DFT results

1. InB3N4 [P-6m2]: vdW-DF mean density of states in a window of roughly ±0.2 eV centred on EF 0.079 states/eV per atom
2. orthorhombic Ti₂SeS [No. 25], biaxially strained by +2.4% in the (010) plane: DFT (LDA) a-axis lattice constant 3.322 Å, unit-cell edge length b 3.219 Å, lattice constant c 5.817 Å, density ρ 5.520 g/cc, avg. NN distance rNN 2.498 Å, shortest center-to-vertex distance in the S coordination polyhedron 2.479 Å